Calculations on Mo<sub>2</sub>Cr<sub>2</sub>C<sub>3</sub> (C2/m) (+0.75% uniaxial deformation along [010]) with OFR2 yield a density of electronic states g(E) within roughly 0.2 eV on either side of the Fermi level of 0.700 states/eV per atom.
With DFT (r2SCAN), we obtain for Ir<sub>2</sub>CoPdSi<sub>2</sub> (P3m1) an a-axis lattice constant of 4.038 angstrom, a c lattice constant of 11.18 angstrom, a mass density of 12.74 g/cm^3, a mean distance to the closest neighbouring atom of 2.439 angstrom, a shortest Co nearest-neighbour distance of 2.342 angstrom and a d<sub>max</sub> from Co to its first coordination shell of 2.883 angstrom.
With DFT (LDA), we obtain for D022 VPt3 (I4/mmm) (no spin) a density of electronic states g(E) within roughly 0.4 eV on either side of the Fermi level of 0.975 states/eV per atom.
With SCAN, we obtain for CsCl-type VRu (-1.2% uniaxial deformation along [111]) a density of electronic states g(E) within roughly 0.2 eV on either side of the Fermi level of 1.489 states/eV per atom, a mean carrier speed at the Fermi energy of 3.284 10⁵ m/s, a total energy per atom referenced to zero strain of 0.986 meV per atom and a uniaxial tensile stress (negative in compression) of -2.629 GPa.